First-principles data

a mean-field microkinetic model on RPBE//rev-vdW-DF2 (worse than guessing on published processes) run on three-reactant thermal ALD of molybdenum on the Mo(111) facet, with a MoCl5 dose, then an O2 dose, then a H2 dose, doses: 10 Pa for 2 s then 100 Pa for 10 s then 100 Pa for 10 s, with 5 s purges (remark: this model missed its lab check; saturation is unsure, as dense layers rebuild the surface; no growth of Mo, with solid Mo4O11 favoured; that may be false, as this functional puts deposition too far uphill) finished: net Mo growth per cycle at 100 °C = 0.00 atoms/nm², net Mo growth per cycle at 200 °C = 0.00 atoms/nm²
a mean-field microkinetic model on optB88-vdW//rev-vdW-DF2 (worse than guessing on published processes) run on thermally activated (plasma-free) ALD of Mo3Si on Mo3Si(110) with Si termination, exposures in the order MoCl5, SiHCl3, H2, doses: 10 Pa for 2 s then 100 Pa for 10 s then 100 Pa for 10 s, with 5 s purges (remark: this model missed its lab check; some by-products' volatility is assumed; no growth of Mo3Si; that may be false, as this functional puts deposition too far uphill) finished: net Mo growth per cycle at 100 °C = 0.00 atoms/nm², net Si growth per cycle at 100 °C = 0.00 atoms/nm²
a mean-field microkinetic model on r²SCAN+rVV10//rev-vdW-DF2 (worse than guessing on published processes) run on MoSi2 film grown by thermal ALD from successive Mo(CO)6, SiCl4 and H2 exposures, in that order, on Si-terminated tetragonal-phase MoSi2(112), doses: 10 Pa for 2 s then 100 Pa for 10 s then 100 Pa for 10 s, with 5 s purges (remark: this model missed its lab check; the model has no sink for the precursor's carbon, so any that stays limits growth; no growth of MoSi2; that may be false, as this functional puts deposition too far uphill) finished: net Mo growth per cycle at 100 °C = 0.00 atoms/nm², net Si growth per cycle at 100 °C = 0.00 atoms/nm², net Mo growth per cycle at 200 °C = 0.00 atoms/nm², net Si growth per cycle at 200 °C = 0.00 atoms/nm², net Mo growth per cycle at 300 °C = 0.00 atoms/nm², net Si growth per cycle at 300 °C = 0.00 atoms/nm²